amorphous GaZnO_x (Ga/Zn = 1/2), O atom (bonded to 1 Ga and 3 Zn; 2.86 Å from the defect) at an O vacancy holding two H (charge +2; as one H on metal and a hydroxyl; the missing O was bonded to 1 Ga and 3 Zn; nearest metals Ga at 1.7 Å, Zn at 2.1 Å, Zn at 2.3 Å, Zn at 2.9 Å and Ga at 3.4 Å) / LAK on r2SCAN geometries (remark: such values missed their lab check; a learned potential made the glass) / quadrupole coupling C_Q of ¹⁷O 3.20 MHz
amorphous InZnO_x (In/Zn = 1/5), O atom (bonded to 3 In and 1 Zn; 3.20 Å from the defect) at an O vacancy (charge 0; the missing O was bonded to 1 In and 3 Zn; nearest metals Zn at 1.7 Å, Zn at 1.7 Å, Zn at 1.7 Å, In at 2.5 Å and In at 3.4 Å) / LAK on r2SCAN geometries (remark: such values missed their lab check; a learned potential made the glass) / quadrupole coupling C_Q of ¹⁷O 2.88 MHz
amorphous Ga2O3, O atom (bonded to 3 Ga; 3.85 Å from the defect) at an O vacancy holding two H (charge +2; as one H on metal and a hydroxyl; the missing O was bonded to 3 Ga; nearest metals Ga at 1.8 Å, Ga at 1.9 Å, Ga at 2.3 Å, Ga at 3.0 Å and Ga at 3.7 Å) / r2SCAN meta-GGA (remark: such values missed their lab check; a learned potential made the glass) / quadrupole coupling C_Q of ¹⁷O 4.84 MHz / field-gradient asymmetry η 0.64
amorphous InZnO_x (In/Zn = 1/2), O atom (bonded to 3 Zn; 2.85 Å from the defect) at an O vacancy holding one H (charge +1; as H on metal; the missing O was bonded to 3 Zn; nearest metals Zn at 1.7 Å, Zn at 1.8 Å, Zn at 2.7 Å, Zn at 2.9 Å and Zn at 3.2 Å) / LAK on r2SCAN geometries (remark: such values missed their lab check; a learned potential made the glass) / quadrupole coupling C_Q of ¹⁷O 5.07 MHz
amorphous InGaZnO_x (In/Ga/Zn molar ratio 2/1/2), O atom (bonded to 2 In, 1 Ga and 1 Zn; 3.25 Å from the defect) at interstitial H (charge -1; as a hydroxyl; nearest metals Zn at 2.4 Å, Zn at 2.5 Å, In at 2.7 Å, In at 2.9 Å and In at 3.0 Å) / r2SCAN meta-GGA (remark: such values missed their lab check; a learned potential made the glass; it may ionize in a larger cell; metals trap two of the electrons, and in HSE06 such forms are almost never as stable as charge +1; includes a lasting rearrangement of the glass; the sign means little, as η is near 1) / quadrupole coupling C_Q of ¹⁷O 1.88 MHz / field-gradient asymmetry η 0.92
amorphous InGaZnO_x (In/Ga/Zn molar ratio 3/2/1), O atom (bonded to 2 In and 1 Ga; 3.09 Å from the defect) at an O vacancy holding two H (charge +2; as one H on metal and a hydroxyl; the missing O was bonded to 2 In and 1 Ga; nearest metals In at 2.0 Å, In at 2.1 Å, Ga at 2.8 Å, Ga at 3.0 Å and Ga at 3.4 Å) / LAK on r2SCAN geometries (remark: such values missed their lab check; a learned potential made the glass) / quadrupole coupling C_Q of ¹⁷O 4.47 MHz
amorphous InGaO_x (In/Ga = 1/2), O atom (bonded to 3 Ga; 2.70 Å from the defect) at interstitial H (charge -1; as a hydroxyl; nearest metals Ga at 2.4 Å, In at 2.8 Å, Ga at 2.9 Å, Ga at 3.1 Å and Ga at 3.4 Å) / LAK on r2SCAN geometries (remark: such values missed their lab check; a learned potential made the glass; metals trap two of the electrons, and in HSE06 such forms are almost never as stable as charge +1) / quadrupole coupling C_Q of ¹⁷O 5.03 MHz
amorphous InGaZnO_x (In/Ga/Zn molar ratio 10/1/1), O atom (bonded to 4 In at 2.12 to 2.27 Å), defect-free, quenched sample 5 / HSE06 on r2SCAN geometries (remark: such values missed their lab check; a learned potential made the glass; the sign means little, as η is near 1) / quadrupole coupling C_Q of ¹⁷O 3.30 MHz
amorphous InGaZnO_x (In/Ga/Zn molar ratio 5/1/3), O atom (bonded to 2 In and 2 Zn at 1.91 to 2.23 Å) (the higher in coupling of 2 such), defect-free, quenched sample 5 / HSE06 on r2SCAN geometries (remark: such values missed their lab check; a learned potential made the glass) / quadrupole coupling C_Q of ¹⁷O 1.09 MHz
amorphous InGaO_x (In/Ga = 2/1), O atom (bonded to 1 In and 2 Ga; 3.86 Å from the defect) at an O vacancy holding two H (charge +2; as one H on metal and a hydroxyl; the missing O was bonded to 1 In and 2 Ga; nearest metals Ga at 1.8 Å, Ga at 2.0 Å, In at 2.6 Å, In at 3.3 Å and In at 3.3 Å) / LAK on r2SCAN geometries (remark: such values missed their lab check; a learned potential made the glass; includes a lasting rearrangement of the glass) / quadrupole coupling C_Q of ¹⁷O 5.22 MHz
amorphous InGaZnO_x (In/Ga/Zn molar ratio 2/3/1), O atom (bonded to 2 In and 1 Ga; 3.96 Å from the defect) at an O vacancy holding one H (charge +1; as H on metal; the missing O was bonded to 1 In and 2 Ga; nearest metals Ga at 1.8 Å, In at 1.9 Å, Ga at 2.8 Å, Ga at 3.3 Å and Ga at 3.4 Å) / LAK on r2SCAN geometries (remark: such values missed their lab check; a learned potential made the glass) / quadrupole coupling C_Q of ¹⁷O 4.66 MHz
amorphous InGaO_x (In/Ga = 1/5), O atom (bonded to 3 Ga; 2.78 Å from the defect) at an O vacancy with two H 4.2 and 7.2 Å away (charge +2; as one H on metal and a hydroxyl; the missing O was bonded to 3 Ga; the metals nearest to the vacant site are Ga at 1.9 Å, Ga at 2.2 Å, Ga at 2.3 Å, Ga at 3.0 Å and Ga at 3.0 Å) / HSE06 on r2SCAN geometries (remark: such values missed their lab check; a learned potential made the glass) / quadrupole coupling C_Q of ¹⁷O 7.07 MHz
amorphous InGaZnO_x (In/Ga/Zn molar ratio 4/1/1), O atom (bonded to 1 In, 1 Ga and 2 Zn; 2.69 Å from the defect) at an O vacancy holding one H (charge +1; as H on metal; the missing O was bonded to 2 In, 1 Ga and 1 Zn; nearest metals Ga at 1.9 Å, In at 2.3 Å, Zn at 2.5 Å, In at 2.7 Å and In at 3.9 Å) / HSE06 on r2SCAN geometries (remark: such values missed their lab check; a learned potential made the glass) / quadrupole coupling C_Q of ¹⁷O -3.77 MHz
amorphous GaZnO_x (Ga/Zn = 1/5), O atom (bonded to 4 Zn; 3.08 Å from the defect) at an O vacancy holding two H (charge +2; as one H on metal and a hydroxyl; the missing O was bonded to 1 Ga and 3 Zn; nearest metals Ga at 1.7 Å, Zn at 2.1 Å, Zn at 2.1 Å, Zn at 2.3 Å and Zn at 3.4 Å) / HSE06 on r2SCAN geometries (remark: such values missed their lab check; a learned potential made the glass) / quadrupole coupling C_Q of ¹⁷O -1.38 MHz
amorphous InZnO_x (In/Zn = 1/3), O atom (bonded to 1 In and 2 Zn; to 1 In and 3 Zn without the defect; 1.47 Å from the defect) at interstitial H (charge +1; as a hydroxyl; nearest metals Zn at 2.4 Å, Zn at 2.4 Å, Zn at 2.5 Å, Zn at 2.5 Å and In at 3.0 Å) / r2SCAN meta-GGA (remark: such values missed their lab check; a learned potential made the glass; includes a lasting rearrangement of the glass) / quadrupole coupling C_Q of ¹⁷O -2.75 MHz / field-gradient asymmetry η 0.83
a-In2O3, O atom (bonded to 4 In; 3.54 Å from the defect) at interstitial H (charge +1; as a hydroxyl; nearest metals In at 2.5 Å, In at 2.6 Å, In at 2.7 Å, In at 2.8 Å and In at 3.0 Å) / LAK on r2SCAN geometries (remark: such values missed their lab check; a learned potential made the glass) / quadrupole coupling C_Q of ¹⁷O -1.60 MHz
amorphous In-Zn oxide (In:Zn = 5:1), O atom (bonded to 4 In at 2.08 to 2.23 Å), defect-free, quenched sample 4 / HSE06 on r2SCAN geometries (remark: such values missed their lab check; a learned potential made the glass) / quadrupole coupling C_Q of ¹⁷O 2.99 MHz
amorphous InGaZnO_x (In/Ga/Zn molar ratio 3/1/1), O atom (bonded to 2 In and 1 Ga at 1.91 to 2.13 Å), defect-free, quenched sample 5 / HSE06 on r2SCAN geometries (remark: such values missed their lab check; a learned potential made the glass) / quadrupole coupling C_Q of ¹⁷O 5.83 MHz
amorphous GaZnO_x (Ga/Zn = 5/1), O atom (bonded to 3 Ga at 1.83 to 1.94 Å), defect-free, quenched sample 8 / HSE06 on r2SCAN geometries (remark: such values missed their lab check; a learned potential made the glass; the sign means little, as η is near 1) / quadrupole coupling C_Q of ¹⁷O -5.40 MHz
amorphous InGaO_x (In/Ga = 1/1), O atom (bonded to 2 In and 1 Ga; 3.07 Å from the defect) at interstitial H (charge -1; as a hydroxyl; nearest metals In at 2.4 Å, Ga at 2.4 Å, Ga at 2.5 Å, Ga at 2.8 Å and Ga at 3.1 Å) / LAK on r2SCAN geometries (remark: such values missed their lab check; a learned potential made the glass; it may ionize in a larger cell; metals trap two of the electrons, and in HSE06 such forms are almost never as stable as charge +1; the sign means little, as η is near 1) / quadrupole coupling C_Q of ¹⁷O 4.12 MHz
amorphous InGaZnO_x (In/Ga/Zn molar ratio 1/4/1), O atom (of a hydroxyl; neighbours Ga at 1.85 Å (which has 5 O), Zn at 1.94 Å (4 O); H at 0.989 Å; 0.99 Å from the defect) at an O vacancy holding two H (charge +2; as one H on metal and a hydroxyl; the missing O was bonded to 3 Ga and 1 Zn; nearest metals Ga at 1.8 Å, Ga at 2.0 Å, Ga at 2.4 Å, Zn at 2.7 Å and Ga at 3.5 Å) / r2SCAN meta-GGA (remark: such values missed their lab check; a learned potential made the glass; the sign means little, as η is near 1) / quadrupole coupling C_Q of ¹⁷O 5.92 MHz / field-gradient asymmetry η 0.90
amorphous InGaO_x (In/Ga = 3/1), O atom (of a hydroxyl; neighbours In at 2.19 Å (which has 5 O), In at 2.21 Å (6 O); H at 0.972 Å; 0.97 Å from the defect) at interstitial H (charge +1; as a hydroxyl; nearest metals In at 2.4 Å, In at 2.6 Å, Ga at 2.8 Å, In at 2.8 Å and In at 3.0 Å) / LAK on r2SCAN geometries (remark: such values missed their lab check; a learned potential made the glass; includes a lasting rearrangement of the glass) / quadrupole coupling C_Q of ¹⁷O -5.86 MHz / field-gradient asymmetry η 0.50
amorphous In-Ga-Zn oxide (In:Ga:Zn = 1:1:2), O atom (bonded to 1 In and 2 Ga; 2.74 Å from the defect) at an O vacancy holding one H (charge +1; as H on metal; the missing O was bonded to 1 In, 1 Ga and 2 Zn; nearest metals Ga at 1.8 Å, Zn at 2.2 Å, In at 2.5 Å, Zn at 2.9 Å and Ga at 3.2 Å) / r2SCAN meta-GGA (remark: such values missed their lab check; a learned potential made the glass) / quadrupole coupling C_Q of ¹⁷O 5.79 MHz / field-gradient asymmetry η 0.43
amorphous In-Ga-Zn oxide (In:Ga:Zn = 2:1:3), O atom (bonded to 1 In, 1 Ga and 2 Zn at 1.84 to 2.15 Å), defect-free, quenched sample 7 / r2SCAN meta-GGA (remark: such values missed their lab check; a learned potential made the glass) / quadrupole coupling C_Q of ¹⁷O -2.35 MHz / field-gradient asymmetry η 0.88